| Formula | Symmetry | Method | Shear modulus [GPa] | Young modulus [GPa] |
|---|---|---|---|---|
| monoclinic Cl2 Nb1 S2 | C2/m | r2SCAN+rVV10 | 19 | 47 |
| orthorhombic Cs2 Pd3 Se4 | Fmmm | r2SCAN+rVV10 | 11 | 29 |
| tetragonal titanium(III) oxyfluoride | P4/mmm | r2SCAN | 104 | 266 |
| monoclinic As1 Be2 P3 Si2 | C2 | r2SCAN+rVV10 | 73 | 176 |